Computed values

α-cristobalite SiO2(101) with a single-silanol density of 4.9 nm⁻², band of the Hf-O stretch of O bonded to Ga and Hf (mixed with the Ga-O stretch of O bonded to Ga and Hf; one mode per cell) at the reacting site after the step Ga-O-H* + HfCl4 → Ga-O-HfCl3* + HCl (earlier: GaMe3 binds at O-H and loses Me as CH4, then H2O replaces the grafted group's Me with OH, releasing CH4 (twice)), A_cell = 1.6 nm² by r²SCAN+rVV10 (remark: such values missed their lab check in r2SCAN+rVV10; the product may have lower forms) => ν̃_harm 928 cm^-1, vibrational wavenumber in the harmonic approximation with hydrogen exchanged for deuterium 931 cm^-1